Relaxed structures from a DFT study of Cr at the Σ5 (210)[001] symmetric tilt grain boundary in fcc Rh

They can include metastable forms and reference structures, such as a clean host or a free molecule. Learned potentials proposed many of the starting structures, and made any amorphous part.

A slab (CrRh149, net moment 1.4 μB), relaxed in r2SCAN with the first 25 atoms held:
150
Lattice="9.5015 -4.2492 0 0 8.4984 0 0 0 37.74" pbc="T T F"
Rh 8.548 -3.457 17.471
Rh 2.847 0.792 17.471
Rh 6.647 0.792 17.471
Rh 0.946 5.041 17.471
Rh 4.747 5.041 17.471
Rh 6.647 -1.758 18.122
Rh 0.947 2.491 18.122
Rh 4.747 2.491 18.122
Rh 8.548 2.491 18.122
Rh 2.847 6.74 18.122
Rh 0.947 0.028 19.313
Rh 4.747 0.028 19.313
Rh 8.548 0.028 19.313
Rh 2.847 4.278 19.313
Rh 6.647 4.278 19.313
Rh 6.647 -1.56 20.485
Rh 0.947 2.688 20.485
Rh 4.747 2.688 20.485
Rh 8.548 2.688 20.485
Rh 2.847 6.938 20.485
Rh 8.548 -3.306 21.118
Rh 2.847 0.943 21.118
Rh 6.647 0.943 21.118
Rh 0.946 5.192 21.118
Rh 4.747 5.192 21.118
Rh 2.845 -0.075 6.493
Rh 6.646 -0.075 6.493
Rh 0.945 4.174 6.493
Rh 4.746 4.174 6.493
Rh 8.546 4.174 6.493
Rh 6.646 -2.635 7.255
Rh 0.945 1.614 7.255
Rh 4.745 1.614 7.255
Rh 8.546 1.614 7.255
Rh 2.845 5.863 7.255
Rh 4.745 -0.954 8.011
Rh 8.545 -0.954 8.011
Rh 2.845 3.295 8.011
Rh 6.645 3.295 8.011
Rh 0.944 7.545 8.011
Rh 8.546 -3.464 8.923
Rh 2.845 0.786 8.923
Rh 6.646 0.785 8.923
Rh 0.945 5.035 8.923
Rh 4.745 5.035 8.923
Rh 6.646 -1.754 9.775
Rh 0.945 2.495 9.775
Rh 4.745 2.495 9.775
Rh 8.546 2.495 9.775
Rh 2.845 6.744 9.775
Rh 0.945 -0.07 10.595
Rh 4.746 -0.07 10.595
Rh 8.547 -0.07 10.595
Rh 2.846 4.179 10.595
Rh 6.646 4.179 10.595
Rh 8.546 -2.623 11.459
Rh 2.846 1.626 11.459
Rh 6.646 1.626 11.459
Rh 0.945 5.875 11.459
Rh 4.746 5.875 11.459
Rh 2.846 -0.931 12.316
Rh 6.647 -0.931 12.316
Rh 0.946 3.318 12.316
Rh 4.747 3.318 12.316
Rh 8.547 3.318 12.316
Rh 0.946 0.76 13.127
Rh 4.746 0.76 13.127
Rh 8.547 0.76 13.127
Rh 2.846 5.01 13.127
Rh 6.647 5.01 13.127
Rh 4.747 -1.781 14.018
Rh 8.547 -1.781 14.018
Rh 2.846 2.468 14.018
Rh 6.647 2.468 14.018
Rh 0.946 6.717 14.017
Rh 2.847 -0.082 14.872
Rh 6.648 -0.082 14.872
Rh 0.947 4.167 14.872
Rh 4.747 4.167 14.872
Rh 8.548 4.167 14.872
Rh 6.647 -2.648 15.671
Rh 0.946 1.601 15.67
Rh 4.747 1.601 15.671
Rh 8.547 1.601 15.67
Rh 2.846 5.85 15.67
Rh 4.747 -0.913 16.567
Rh 8.548 -0.912 16.567
Rh 2.847 3.337 16.567
Rh 6.648 3.337 16.567
Rh 0.947 7.586 16.567
Rh 4.747 -0.756 22.036
Rh 8.546 -0.756 22.038
Rh 2.849 3.493 22.038
Rh 6.648 3.494 22.036
Rh 0.947 7.743 22.037
Rh 6.648 -2.475 22.908
Rh 0.947 1.779 22.912
Rh 4.747 1.775 22.909
Rh 8.547 1.776 22.911
Rh 2.847 6.025 22.911
Rh 2.846 0.092 23.713
Rh 6.649 0.088 23.715
Rh 0.947 4.342 23.705
Rh 4.747 4.337 23.715
Rh 8.549 4.341 23.712
Rh 4.745 -1.618 24.591
Rh 8.548 -1.619 24.599
Rh 2.845 2.63 24.6
Rh 6.648 2.632 24.591
Rh 0.946 6.88 24.595
Rh 4.754 0.931 25.445
Rh 6.641 5.181 25.445
Rh 0.947 0.941 25.46
Rh 8.546 0.933 25.457
Rh 2.849 5.182 25.457
Rh 2.845 -0.751 26.271
Rh 6.651 -0.755 26.271
Rh 0.946 3.491 26.287
Rh 4.742 3.495 26.271
Rh 8.548 3.499 26.271
Rh 6.639 1.811 27.133
Rh 0.946 6.037 27.134
Rh 4.754 6.061 27.133
Rh 8.562 -2.445 27.154
Rh 2.831 1.804 27.154
Rh 0.945 0.13 27.985
Rh 4.749 0.113 27.974
Rh 8.562 0.097 27.981
Rh 2.831 4.346 27.981
Rh 6.644 4.363 27.974
Rh 6.651 -1.593 28.809
Rh 4.741 2.656 28.809
Rh 8.548 2.655 28.808
Rh 2.844 6.904 28.808
Cr 0.946 2.658 28.859
Rh 8.551 -3.324 29.707
Rh 2.841 0.925 29.707
Rh 6.646 0.913 29.717
Rh 0.945 5.161 29.701
Rh 4.746 5.162 29.717
Rh 4.753 -0.773 30.487
Rh 8.559 -0.766 30.472
Rh 2.834 3.482 30.472
Rh 6.639 3.476 30.487
Rh 0.946 7.746 30.486
Rh 6.65 -2.468 31.245
Rh 0.946 1.81 31.207
Rh 4.744 1.781 31.245
Rh 8.556 1.794 31.236
Rh 2.837 6.043 31.236

A slab (CrRh149, net moment 0.9 μB), relaxed in r2SCAN with the first 25 atoms held:
150
Lattice="9.5015 -4.2492 0 0 8.4984 0 0 0 37.74" pbc="T T F"
Rh 8.548 -3.457 17.471
Rh 2.847 0.792 17.471
Rh 6.647 0.792 17.471
Rh 0.946 5.041 17.471
Rh 4.747 5.041 17.471
Rh 6.647 -1.758 18.122
Rh 0.947 2.491 18.122
Rh 4.747 2.491 18.122
Rh 8.548 2.491 18.122
Rh 2.847 6.74 18.122
Rh 0.947 0.028 19.313
Rh 4.747 0.028 19.313
Rh 8.548 0.028 19.313
Rh 2.847 4.278 19.313
Rh 6.647 4.278 19.313
Rh 6.647 -1.56 20.485
Rh 0.947 2.688 20.485
Rh 4.747 2.688 20.485
Rh 8.548 2.688 20.485
Rh 2.847 6.938 20.485
Rh 8.548 -3.306 21.118
Rh 2.847 0.943 21.118
Rh 6.647 0.943 21.118
Rh 0.946 5.192 21.118
Rh 4.747 5.192 21.118
Rh 2.845 -0.075 6.493
Rh 6.646 -0.075 6.493
Rh 0.945 4.174 6.493
Rh 4.746 4.174 6.493
Rh 8.546 4.174 6.493
Rh 6.646 -2.635 7.255
Rh 0.945 1.614 7.255
Rh 4.745 1.614 7.255
Rh 8.546 1.614 7.255
Rh 2.845 5.863 7.256
Rh 4.745 -0.954 8.011
Rh 8.545 -0.954 8.011
Rh 2.844 3.295 8.011
Rh 6.645 3.295 8.011
Rh 0.944 7.544 8.011
Rh 8.546 -3.464 8.923
Rh 2.845 0.785 8.923
Rh 6.646 0.785 8.923
Rh 0.945 5.035 8.923
Rh 4.745 5.035 8.923
Rh 6.646 -1.754 9.775
Rh 0.945 2.495 9.775
Rh 4.745 2.495 9.775
Rh 8.546 2.495 9.775
Rh 2.845 6.744 9.775
Rh 0.945 -0.071 10.595
Rh 4.746 -0.071 10.595
Rh 8.547 -0.071 10.595
Rh 2.846 4.179 10.595
Rh 6.646 4.179 10.595
Rh 8.546 -2.623 11.459
Rh 2.845 1.626 11.459
Rh 6.646 1.626 11.459
Rh 0.945 5.875 11.459
Rh 4.746 5.875 11.459
Rh 2.846 -0.931 12.316
Rh 6.647 -0.931 12.316
Rh 0.946 3.318 12.316
Rh 4.747 3.318 12.316
Rh 8.547 3.318 12.316
Rh 0.946 0.76 13.127
Rh 4.746 0.76 13.127
Rh 8.547 0.76 13.127
Rh 2.846 5.01 13.127
Rh 6.647 5.01 13.127
Rh 4.747 -1.781 14.017
Rh 8.547 -1.781 14.018
Rh 2.846 2.468 14.017
Rh 6.647 2.468 14.018
Rh 0.946 6.717 14.018
Rh 2.847 -0.083 14.872
Rh 6.648 -0.083 14.872
Rh 0.947 4.167 14.872
Rh 4.748 4.167 14.872
Rh 8.548 4.167 14.872
Rh 6.647 -2.648 15.67
Rh 0.946 1.601 15.671
Rh 4.747 1.601 15.67
Rh 8.547 1.601 15.671
Rh 2.846 5.85 15.67
Rh 4.747 -0.913 16.567
Rh 8.548 -0.912 16.567
Rh 2.847 3.337 16.567
Rh 6.648 3.337 16.567
Rh 0.947 7.586 16.567
Rh 4.747 -0.756 22.038
Rh 8.549 -0.757 22.038
Rh 2.847 3.493 22.037
Rh 6.647 3.493 22.038
Rh 0.947 7.743 22.038
Rh 6.648 -2.474 22.909
Rh 0.944 1.776 22.911
Rh 4.75 1.776 22.911
Rh 8.548 1.776 22.91
Rh 2.847 6.026 22.911
Rh 2.847 0.093 23.713
Rh 6.648 0.089 23.712
Rh 0.946 4.34 23.713
Rh 4.749 4.34 23.713
Rh 8.548 4.338 23.712
Rh 4.746 -1.616 24.596
Rh 8.549 -1.619 24.598
Rh 2.846 2.637 24.582
Rh 6.645 2.63 24.598
Rh 0.946 6.882 24.596
Rh 0.948 0.938 25.458
Rh 4.746 0.937 25.458
Rh 8.548 0.937 25.456
Rh 2.847 5.184 25.455
Rh 6.647 5.186 25.455
Rh 2.846 -0.752 26.271
Rh 6.655 -0.756 26.262
Rh 0.944 3.495 26.275
Rh 4.747 3.495 26.274
Rh 8.539 3.493 26.262
Rh 8.551 -2.45 27.146
Rh 2.846 1.796 27.147
Rh 6.642 1.8 27.146
Rh 0.947 6.05 27.143
Rh 4.745 6.05 27.142
Rh 0.957 0.112 27.984
Rh 4.735 0.112 27.983
Rh 8.54 0.118 27.979
Rh 2.846 4.351 27.974
Rh 6.653 4.368 27.979
Rh 6.646 -1.592 28.812
Rh 0.96 2.643 28.824
Rh 4.732 2.643 28.824
Rh 8.547 2.657 28.812
Rh 2.846 6.924 28.818
Rh 8.562 -3.337 29.739
Cr 2.845 0.927 29.702
Rh 6.63 0.912 29.739
Rh 0.949 5.168 29.724
Rh 4.742 5.168 29.724
Rh 4.736 -0.759 30.486
Rh 8.55 -0.77 30.48
Rh 2.846 3.491 30.485
Rh 6.643 3.479 30.48
Rh 0.956 7.74 30.486
Rh 6.654 -2.471 31.245
Rh 1.026 1.749 31.235
Rh 4.667 1.748 31.235
Rh 8.541 1.777 31.245
Rh 2.846 6.074 31.253

A slab (CrRh149, net moment 0.5 μB), relaxed in r2SCAN with the first 25 atoms held:
150
Lattice="9.5015 -4.2492 0 0 8.4984 0 0 0 37.74" pbc="T T F"
Rh 8.548 -3.457 17.471
Rh 2.847 0.792 17.471
Rh 6.647 0.792 17.471
Rh 0.946 5.041 17.471
Rh 4.747 5.041 17.471
Rh 6.647 -1.758 18.122
Rh 0.947 2.491 18.122
Rh 4.747 2.491 18.122
Rh 8.548 2.491 18.122
Rh 2.847 6.74 18.122
Rh 0.947 0.028 19.313
Rh 4.747 0.028 19.313
Rh 8.548 0.028 19.313
Rh 2.847 4.278 19.313
Rh 6.647 4.278 19.313
Rh 6.647 -1.56 20.485
Rh 0.947 2.688 20.485
Rh 4.747 2.688 20.485
Rh 8.548 2.688 20.485
Rh 2.847 6.938 20.485
Rh 8.548 -3.306 21.118
Rh 2.847 0.943 21.118
Rh 6.647 0.943 21.118
Rh 0.946 5.192 21.118
Rh 4.747 5.192 21.118
Rh 2.842 -0.071 6.478
Rh 6.647 -0.08 6.496
Rh 0.946 4.194 6.475
Rh 4.745 4.169 6.496
Rh 8.551 4.178 6.478
Cr 0.945 1.622 7.223
Rh 6.649 -2.637 7.253
Rh 4.742 1.613 7.253
Rh 8.541 1.615 7.257
Rh 2.85 5.865 7.257
Rh 8.561 -0.964 8.004
Rh 4.746 -0.948 8.023
Rh 2.829 3.286 8.003
Rh 6.644 3.301 8.023
Rh 0.944 7.548 8.021
Rh 8.556 -3.462 8.911
Rh 2.835 0.787 8.911
Rh 6.639 0.792 8.928
Rh 0.945 5.023 8.917
Rh 4.752 5.041 8.928
Rh 6.649 -1.759 9.773
Rh 0.945 2.487 9.759
Rh 4.742 2.49 9.773
Rh 8.545 2.494 9.776
Rh 2.847 6.743 9.776
Rh 0.946 -0.068 10.59
Rh 4.753 -0.075 10.608
Rh 8.547 -0.076 10.592
Rh 2.845 4.173 10.592
Rh 6.639 4.175 10.608
Rh 8.548 -2.624 11.456
Rh 2.844 1.626 11.455
Rh 6.647 1.626 11.462
Rh 0.945 5.873 11.457
Rh 4.745 5.875 11.462
Rh 2.846 -0.929 12.316
Rh 6.648 -0.932 12.313
Rh 0.946 3.322 12.33
Rh 4.745 3.317 12.313
Rh 8.548 3.321 12.316
Rh 0.946 0.764 13.127
Rh 4.746 0.761 13.13
Rh 8.546 0.762 13.127
Rh 2.847 5.011 13.127
Rh 6.647 5.011 13.13
Rh 4.747 -1.78 14.019
Rh 8.544 -1.781 14.016
Rh 2.849 2.468 14.016
Rh 6.646 2.469 14.019
Rh 0.946 6.719 14.016
Rh 2.848 -0.081 14.872
Rh 6.649 -0.082 14.873
Rh 0.947 4.167 14.871
Rh 4.747 4.167 14.873
Rh 8.548 4.168 14.872
Rh 6.646 -2.648 15.672
Rh 0.946 1.601 15.673
Rh 4.747 1.602 15.672
Rh 8.547 1.602 15.671
Rh 2.846 5.851 15.671
Rh 4.747 -0.912 16.568
Rh 8.548 -0.913 16.567
Rh 2.848 3.337 16.567
Rh 6.648 3.337 16.568
Rh 0.947 7.586 16.567
Rh 4.747 -0.757 22.038
Rh 8.548 -0.757 22.037
Rh 2.847 3.492 22.038
Rh 6.648 3.492 22.038
Rh 0.947 7.742 22.038
Rh 6.648 -2.474 22.91
Rh 0.947 1.775 22.91
Rh 4.747 1.775 22.91
Rh 8.548 1.775 22.91
Rh 2.847 6.025 22.91
Rh 2.847 0.09 23.712
Rh 6.648 0.09 23.712
Rh 0.947 4.339 23.712
Rh 4.747 4.339 23.712
Rh 8.548 4.339 23.712
Rh 4.747 -1.618 24.595
Rh 8.547 -1.618 24.595
Rh 2.846 2.631 24.595
Rh 6.647 2.631 24.595
Rh 0.946 6.881 24.595
Rh 0.947 0.937 25.454
Rh 4.747 0.937 25.454
Rh 8.548 0.937 25.454
Rh 2.847 5.186 25.454
Rh 6.648 5.186 25.454
Rh 2.846 -0.752 26.271
Rh 6.647 -0.752 26.271
Rh 0.946 3.498 26.271
Rh 4.746 3.498 26.271
Rh 8.547 3.498 26.271
Rh 8.547 -2.447 27.142
Rh 2.846 1.802 27.142
Rh 6.647 1.802 27.142
Rh 0.946 6.052 27.142
Rh 4.747 6.052 27.142
Rh 0.945 0.113 27.977
Rh 4.746 0.113 27.977
Rh 8.547 0.113 27.977
Rh 2.846 4.362 27.977
Rh 6.646 4.362 27.977
Rh 6.646 -1.592 28.814
Rh 0.946 2.657 28.814
Rh 4.746 2.657 28.814
Rh 8.547 2.657 28.814
Rh 2.846 6.906 28.814
Rh 8.546 -3.331 29.726
Rh 2.845 0.918 29.726
Rh 6.646 0.918 29.726
Rh 0.945 5.168 29.726
Rh 4.745 5.168 29.726
Rh 4.746 -0.764 30.489
Rh 8.547 -0.764 30.489
Rh 2.846 3.486 30.489
Rh 6.646 3.486 30.489
Rh 0.946 7.735 30.489
Rh 6.647 -2.457 31.247
Rh 0.946 1.792 31.247
Rh 4.747 1.792 31.247
Rh 8.547 1.792 31.247
Rh 2.846 6.042 31.247
